| crystal | system | functional | remark | log10 of the uptake rate on Mo(110) over that on Si3N4 (150 °C) | log10 of the uptake rate on Mo(110) over that on Si3N4 (250 °C) | log10 of the uptake rate on Mo(110) over that on Si3N4 (350 °C) |
|---|---|---|---|---|---|---|
| pristine Mo(110) compared with an amorphous Si3N4 surface carrying 4.3 NH2 and 4.3 NH groups per nm² | initial uptake of Mo(CO)6 after the inhibitor benzenethiol (100 Pa; a layer with a one-molecule gap in each cell wherever it stays), precursor pressure of 10 Pa | transition-state theory on optB88-vdW//r2SCAN+rVV10 (no better than guessing on published processes) | r2SCAN+rVV10 missed its lab check on sticking probabilities; first steps on ideal surfaces, not a film's selectivity; one patch of a glass that a learned potential made; the slab has a lower form; this approach missed its lab check on selectivity; uptake on Mo(110) may be too high | 10.4 | 9.2 | 10.9 |